{"formula": "Sn2Mo2S5Se3", "sg": "Cm, monoclinic", "xc": "rev-vdW-DF2", "remark": "doubtful: the average over energy may be far from the value at the Fermi level itself, and can even change the other way", "DOS within ~0.4 eV of EF [states/eV per atom]": 0.492}
{"formula": "NiCu2O4", "sg": "Imma, orthorhombic", "xc": "r2SCAN", "DOS within ~0.4 eV of EF [states/eV per atom]": 0.596}
{"formula": "W3TaSi8", "sg": "Fmmm, orthorhombic", "case": "Bi_Si center (next to 5 Si, 1 Ta and 4 W), 1 in 16", "xc": "r2SCAN", "DOS within ~0.4 eV of EF [states/eV per atom]": 0.195}
{"formula": "NbW3Se8", "sg": "Pmm2", "xc": "PBE+D3(BJ)", "DOS within ~0.4 eV of EF [states/eV per atom]": 0.267}
{"formula": "AuHf2", "sg": "I4/mmm, tetragonal", "case": "vanadium substituting for hafnium, under -0.75% of biaxial strain in the (001) plane, 1 in 18", "xc": "AM05", "DOS within ~0.4 eV of EF [states/eV per atom]": 0.564}
{"formula": "MoZrN2", "sg": "P-6m2, hexagonal", "xc": "LAK", "DOS within ~0.4 eV of EF [states/eV per atom]": 0.218}
{"formula": "NiCuAl", "sg": "P3m1", "case": "neutral Ni-on-Cu antisite, 27-atom cell", "xc": "PBEsol", "DOS within ~0.4 eV of EF [states/eV per atom]": 0.601}
{"formula": "Pb8AuAg", "sg": "C222, orthorhombic", "xc": "PBE+D3(BJ)", "DOS within ~0.4 eV of EF [states/eV per atom]": 0.465, "maximum phonon frequency at Γ (simulation cell) [cm^-1]": 128.2}
{"formula": "WTaC", "sg": "P3m1, trigonal", "case": "neutral V_Ta center, 27-atom cell", "xc": "r2SCAN", "DOS within ~0.4 eV of EF [states/eV per atom]": 0.413}
{"formula": "L12 PtNi3", "sg": "Pm-3m, cubic", "case": "neutral V_Ni center, 32-atom cell", "xc": "r2SCAN", "DOS within ~0.4 eV of EF [states/eV per atom]": 1.149, "spin polarization around the Fermi energy [%]": -71.11, "net spin magnetic moment per cell [μB]": 22.36, "largest single-site spin moment (m_max) [μB]": 0.991}
{"formula": "body-centered cubic tantalum metal", "xc": "PBEsol", "DOS within ~0.4 eV of EF [states/eV per atom]": 1.247}
{"formula": "ZnMg5", "sg": "P2/m, monoclinic", "xc": "WC", "DOS within ~0.4 eV of EF [states/eV per atom]": 0.361}
{"formula": "InGaNAs", "sg": "P3m1", "case": "S substituting for As, 11.1% S", "xc": "PBE", "DOS within ~0.4 eV of EF [states/eV per atom]": 0.264}
{"formula": "Sr4Pt3AuAs4", "sg": "Pmm2", "xc": "PBE", "remark": "doubtful", "DOS within ~0.4 eV of EF [states/eV per atom]": 0.436}
{"formula": "Ti2CN", "sg": "R-3m, rhombohedral", "case": "Hf_Ti center, 1 in 14", "xc": "PBE", "DOS within ~0.4 eV of EF [states/eV per atom]": 0.319}
{"formula": "SnCuO2", "sg": "P4mm, tetragonal", "xc": "optB88-vdW", "remark": "doubtful", "DOS within ~0.4 eV of EF [states/eV per atom]": 0.380}
{"formula": "Mo2Ta2CN3", "sg": "P3m1, trigonal", "xc": "PBEsol", "DOS within ~0.4 eV of EF [states/eV per atom]": 0.376}
{"formula": "InZr2C MAX phase", "case": "neutral V_In center, 32-atom cell", "xc": "PBE", "DOS within ~0.4 eV of EF [states/eV per atom]": 0.419}
{"formula": "GaFe3", "sg": "P4/mmm, tetragonal", "case": "Al_Ga center, under -0.75% of biaxial strain in the (001) plane, 1 in 8", "xc": "PBEsol", "DOS within ~0.4 eV of EF [states/eV per atom]": 0.659, "spin polarization around the Fermi energy [%]": -20.64, "net spin magnetic moment per cell [μB]": 54.45, "largest single-site spin moment (m_max) [μB]": 2.312}
{"formula": "Ni2Fe3", "sg": "P4/mmm, tetragonal", "case": "Co_Ni center (site 2 of 2), 25% Co", "xc": "LDA", "DOS within ~0.4 eV of EF [states/eV per atom]": 1.160, "spin polarization around the Fermi energy [%]": -16.93, "net spin magnetic moment per cell [μB]": 17.93, "largest single-site spin moment (m_max) [μB]": 2.542}
{"formula": "trigonal GaB₅P₃As₃", "sg": "P3m1", "case": "Zn substitutional on B (site 3 of 5), 1 out of 15", "xc": "LDA", "DOS within ~0.4 eV of EF [states/eV per atom]": 0.062}
{"formula": "WSiC2", "sg": "P3m1, trigonal", "xc": "rSCAN", "DOS within ~0.4 eV of EF [states/eV per atom]": 0.277}
{"formula": "CuAu-type BiNa", "case": "Ge_Bi center, 1 in 16", "xc": "PBEsol", "DOS within ~0.4 eV of EF [states/eV per atom]": 0.362}
{"formula": "trigonal GaBSb₂", "sg": "P3m1", "case": "Zn substitutional on B (site 1 of 2), 1 out of 18", "xc": "PBE", "DOS within ~0.4 eV of EF [states/eV per atom]": 0.080}